DFT results

Q: What does r²SCAN give for self-trapped holes (a peroxide at charge +2) in amorphous In-Zn oxide (In:Zn = 5:1) (charge +2, as a peroxide ion, with O bonded to In at 2.23 Å, In at 2.26 Å, In at 2.55 Å, and O bonded to In at 2.16 Å, In at 2.31 Å) (remark: a learned potential made the glass)?
A: The O-O bond length is 1.482 Å, the highest harmonic wavenumber of the defect's atoms, with the host held is 858 cm-1 and the mean Bader charge of that O is -0.70 e.

Q: What does RPBE//r2SCAN+rVV10 give for the removal of one surface atom as Cu(g) on Cu(100) + 3.9 F/nm² (adsorbed on the bare surface) (simulation cell with a 1.01 nm² cross-section parallel to the surface) (remark: not checked against measurements; an upper bound)?
A: The removal energy (at the easiest site found, with any ligands taken from the surface) is 2.99 eV.

Q: What does r²SCAN give for interstitial O (Oᵢ) in Ti₂CN (space group I4₁/amd) (most stable site, O takes a site of N and pushes that atom out, O next to 6 Ti and 1 C, one N atom moved from its own site to a site of C, host C displaced off the lattice sites, O taken from H2O with release of H2) (remark: not checked against measurements; the lowest interstitial has a host atom off its site, which may take a high barrier to reach; in the undisturbed crystal it would dissolve less, bind to vacancies much more strongly and perhaps move faster)?
A: The solution energy (without zero-point energy) is 3.22 eV and the solution energy (with zero-point energy) is 2.99 eV.

Task: estimate the HSE06 result for polar orthorhombic (Pca21) ZrO2 with Sr on 6.25% of the cation sites and Nb on 12.5% of the cation sites (stress-free, one quasi-random Zr26Nb4Sr2O64 cell).
Answer: mean static permittivity (at fixed strain) 31.2, static permittivity along the long axis a (at fixed strain) 22.8, static permittivity along b (at fixed strain) 35.5 and static permittivity along the polar axis c (at fixed strain) 35.4